Crystal; Symmetry; System; Theory; Electron affinity (EA) [eV]
Mg2ZnS2Se; Cmc21; (100) surface, 11.9 Å film; DFT-HSE06; 2.79